{"compound": "orthorhombic NiPdGe₂", "space_group": "Pmn2₁", "system": "-3.6% biaxial strain in the (001) plane", "method": "PW91", "density of states within about 0.2 eV of the Fermi level [states/eV per atom]": 0.342}
{"compound": "dyscrasite (Ag₃Sb)", "space_group": "Pmm2", "system": "+1.5% biaxial strain in the (001) plane, other dimensions held", "method": "PBEsol", "density of states within about 0.2 eV of the Fermi level [states/eV per atom]": 0.289, "mean Fermi velocity [10⁵ m/s]": 9.468, "energy relative to the unstrained cell [meV/atom]": 5.206, "mean in-plane stress, positive in tension [GPa]": 2.856}
{"compound": "GaAl2", "space_group": "P-3m1", "system": "-1.2% biaxial strain in the (0001) plane", "method": "PBEsol", "density of states within about 0.2 eV of the Fermi level [states/eV per atom]": 0.385, "mean Fermi velocity [10⁵ m/s]": 13.52, "energy relative to the unstrained cell [meV/atom]": 2.975}
{"compound": "trigonal NbS₂", "space_group": "P3̄m1", "system": "on the lattice of PtS2", "method": "GFN1-xTB (tight binding)", "density of states within about 0.2 eV of the Fermi level [states/eV per atom]": 1.706, "mean Fermi velocity [10⁵ m/s]": 1.151}
{"compound": "rhombohedral InGaAsSb", "space_group": "R3m", "method": "PBEsol", "density of states within about 0.2 eV of the Fermi level [states/eV per atom]": 0.115}
{"compound": "orthorhombic Mo₂ReTaP₄", "space_group": "Pmm2", "system": "+2% biaxial strain in the (001) plane, other dimensions held", "method": "PBE", "density of states within about 0.2 eV of the Fermi level [states/eV per atom]": 0.427, "energy relative to the unstrained cell [meV/atom]": 19.23, "mean in-plane stress, positive in tension [GPa]": 10.03}
{"compound": "EuTe", "space_group": "Fm-3m", "method": "PBEsol+U", "remark": "doubtful", "density of states within about 0.2 eV of the Fermi level [states/eV per atom]": 0.052, "spin polarisation near the Fermi level [%]": 98.55}
{"compound": "rhombohedral GaCuO₂", "space_group": "R3m", "system": "+3% biaxial strain in the (0001) plane, other dimensions held", "method": "PBEsol", "density of states within about 0.2 eV of the Fermi level [states/eV per atom]": 0.369, "mean Fermi velocity [10⁵ m/s]": 1.878, "energy relative to the unstrained cell [meV/atom]": 20.24, "mean in-plane stress, positive in tension [GPa]": 9.029}
{"compound": "trigonal WTaSSe₃", "space_group": "P3m1", "system": "-3.6% biaxial strain in the (11-20) plane, other dimensions held", "method": "r²SCAN+rVV10", "density of states within about 0.2 eV of the Fermi level [states/eV per atom]": 0.397}
{"compound": "orthorhombic MoWTiSi₆", "space_group": "Fmm2", "method": "PBE+SOC", "density of states within about 0.2 eV of the Fermi level [states/eV per atom]": 0.322}
{"compound": "orthorhombic Mo₂W₂Nb", "space_group": "Fmm2", "system": "-1.5% biaxial strain in the (001) plane", "method": "PBEsol", "density of states within about 0.2 eV of the Fermi level [states/eV per atom]": 0.468, "energy relative to the unstrained cell [meV/atom]": 10.90, "mean in-plane stress, positive in tension [GPa]": -7.294}
{"compound": "Y2BiAlO6", "space_group": "Fm-3m", "system": "at 20 GPa", "method": "PBE", "density of states within about 0.2 eV of the Fermi level [states/eV per atom]": 0.163}
{"compound": "tetragonal Hf₃Ca₃Ge₂C₂", "space_group": "P4̄m2", "method": "WC", "density of states within about 0.2 eV of the Fermi level [states/eV per atom]": 0.493}
{"compound": "orthorhombic MoZrGeSi₃", "space_group": "Amm2", "system": "on the lattice of WMoGeSi3", "method": "vdW-DF", "density of states within about 0.2 eV of the Fermi level [states/eV per atom]": 0.400}
{"compound": "Ti3CN2", "space_group": "Immm", "system": "-2.4% biaxial strain in the (001) plane", "method": "PBE", "density of states within about 0.2 eV of the Fermi level [states/eV per atom]": 0.346, "energy relative to the unstrained cell [meV/atom]": 22.17, "mean in-plane stress, positive in tension [GPa]": -15.59}
{"compound": "tetragonal AlTi", "space_group": "P4/nmm", "system": "+1% uniaxial strain along [110]", "method": "PBEsol", "density of states within about 0.2 eV of the Fermi level [states/eV per atom]": 0.937, "uniaxial stress, positive in tension [GPa]": 0.871}